Calculated properties

| Formula | Method | Remark | Dissociation energy at 0 K [eV] |
|---|---|---|---|
| gas-phase dissociation BPhCl2⁺ → BCl2 + Ph⁺ | ωB97M-V//ωB97X-D3(BJ) | not checked against measurements | 4.04 |